Calculated properties

r²SCAN+rVV10 gives Rb₃Tl₃CdBr₈ (R3̄m) an in-plane (ab) electron effective mass of 0.86 m_0 and a m_e*[001] of 1.0 m_0.
r²SCAN+rVV10 predicts that KIn₂Sn₂Br₇ (Imm2) has an electron m* (∥ a) of 0.38 m_0, an effective electron mass in the b direction of 1.2 m_0 and a m_e*[001] of 1.3 m_0.
DFT (r2SCAN) gives Ag₂ZnF₆ (P2₁/c) an effective electron mass in the b direction of 5.8 m_0 and an electron effective mass along a direction 18° from [101̄] of 25 m_0.
r²SCAN+rVV10 gives zinc molybdenum oxide (C2/c) an electron effective mass along a direction 6° from [101̄] of 2.3 m_0, an effective electron mass in the b direction of 3.2 m_0 and an electron effective mass along a direction 16° from [101] of 6.4 m_0.
r²SCAN+rVV10 gives Na3Pm2AcSe6 (C2/m) an effective electron mass in the b direction of 0.45 m_0, an electron effective mass at 6° from the normal to the bc plane of 0.50 m_0 and an electron effective mass m_e* at 6° from c of 0.64 m_0.
r²SCAN+rVV10 predicts that IrWTe₄ (Cm) has a m_e*[001] of 0.61 m_0, an effective electron mass in the b direction of 1.9 m_0 and an electron effective mass perpendicular to the bc plane of 3.7 m_0.
r²SCAN+rVV10 gives (NH₃OH)₂SiF₆·2H₂O (C2/c) an electron mass 2° off the ab-plane normal of 0.70 m_0, an effective electron mass in the b direction of 0.92 m_0 and an electron effective mass at 2° from the a axis of 4.0 m_0.
r²SCAN+U+rVV10 predicts that PuTiBr₆ (C2/m) has an electron effective mass along a direction 13° from [101̄] of 1.9 m_0, an electron effective mass along a direction 14° from [101] of 7.8 m_0 and an effective electron mass in the b direction of 12 m_0.
r²SCAN+rVV10 gives YBi₃S₆ (P2₁/m) an effective electron mass in the b direction of 0.52 m_0, an electron effective mass at 6° from the a axis of 0.80 m_0 and an electron mass 6° off the ab-plane normal of 1.5 m_0.
r²SCAN+rVV10 predicts that Li₃PuCl₇ (Cm) has an electron effective mass m_e* at 4° from c of 24 m_0.
DFT (r2SCAN) gives CuSbOSe (Aem2) a m_e*[001] of 0.30 m_0, an effective electron mass in the b direction of 0.33 m_0 and an electron m* (∥ a) of 0.70 m_0.
DFT (r2SCAN) gives Rb2K2O(NO2)2 (Immm) an electron m* (∥ a) of 2.9 m_0 and an effective electron mass in the b direction of 2.9 m_0.
r²SCAN+rVV10 predicts that C₉H₆CoN₆O₂ (C2/m) has a m_e* along [101̄] of 16 m_0 and an electron effective mass along a direction 16° from [101] of 35 m_0.
r²SCAN+rVV10 gives C₂H₃KN₁₀O₃ (P2₁/c) an electron effective mass at 2° from the normal to the bc plane of 11 m_0 and an effective electron mass in the b direction of 20 m_0.
r²SCAN+U gives NiCoFeO4 (Imma) an electron m* (∥ a) of 2.9 m_0, a m_e*[001] of 8.4 m_0 and an effective electron mass in the b direction of 28 m_0.
DFT (r2SCAN) predicts that K₂AuOH (P2₁/m) has an electron effective mass along a direction 14° from [101̄] of 0.45 m_0, a m_e* along [101] of 0.51 m_0 and an effective electron mass in the b direction of 0.66 m_0.
r²SCAN+rVV10 gives BeHCl (Cmc21) an electron m* (∥ a) of 0.51 m_0, a m_e*[001] of 0.80 m_0 and an effective electron mass in the b direction of 8.5 m_0.
DFT (r2SCAN) gives SmTiO₃Cl (C2/m) an effective electron mass in the b direction of 2.5 m_0 and an electron m* (∥ a) of 21 m_0.
DFT (r2SCAN) gives Na₅ReO₆ (C2/m) an electron effective mass at 2° from the normal to the bc plane of 1.8 m_0, an effective electron mass in the b direction of 1.9 m_0 and an electron effective mass m_e* at 2° from c of 2.9 m_0.
DFT (r2SCAN) predicts that NaCuF₅ (C2/c) has a m_e*[001] of 0.44 m_0, an effective electron mass in the b direction of 8.0 m_0 and an electron effective mass perpendicular to the bc plane of 36 m_0.
DFT (r2SCAN) gives Li2RaSe2 (I4/mmm) an in-plane (ab) electron effective mass of 0.38 m_0 and a m_e*[001] of 43 m_0.
DFT (r2SCAN) gives Li₂ZrSe₂S (Immm) an effective electron mass in the b direction of 0.27 m_0, an electron m* (∥ a) of 0.46 m_0 and a m_e*[001] of 3.7 m_0.
DFT (r2SCAN) predicts that YInTeO₆ (P312) has an in-plane (ab) electron effective mass of 0.42 m_0 and a m_e*[001] of 0.47 m_0.
r²SCAN+rVV10 gives MnP₂S₆ (C2) an effective electron mass in the b direction of 2.2 m_0, an electron m* (∥ a) of 2.7 m_0 and a conduction-band effective mass normal to the (001) plane of 29 m_0.
r²SCAN+U predicts that Cr(OH)F (P2₁2₁2₁) has an effective electron mass in the b direction of 5.5 m_0, an electron m* (∥ a) of 12 m_0 and a m_e*[001] of 13 m_0.
r²SCAN+U gives CaY₂MoO₆ (P1) an electron effective mass m_e* at 9° from c of 3.0 m_0 and an electron effective mass at 8° from the a axis of 20 m_0.
r²SCAN+rVV10 predicts that ScH₂Cl₃ (P6₃/mmc) has an in-plane (ab) electron effective mass of 3.4 m_0 and a m_e*[001] of 0.62 m_0.
DFT (r2SCAN) predicts that Cs₂RuCl₂F₄ (Fmmm) has an electron m* (∥ a) of 27 m_0.
r²SCAN+rVV10 predicts that (C₄H₈N₁₀)Cl₂·2H₂O (P1̄) has an electron effective mass along a direction 3° from [101̄] of 4.5 m_0 and an electron effective mass along a direction 24° from [101] of 26 m_0.
DFT (r2SCAN) predicts that Cs₂PbO₃ (Cmcm) has a m_e*[001] of 0.41 m_0, an electron m* (∥ a) of 0.62 m_0 and an effective electron mass in the b direction of 0.69 m_0.
DFT (r2SCAN) predicts that CuSc2SbO6 (R3) has an in-plane (ab) electron effective mass of 0.58 m_0 and a m_e*[001] of 0.68 m_0.
r²SCAN+rVV10 predicts that Fr₂MnSe₂ (Ibam) has an electron m* (∥ a) of 0.26 m_0, an effective electron mass in the b direction of 0.28 m_0 and a m_e*[001] of 0.28 m_0.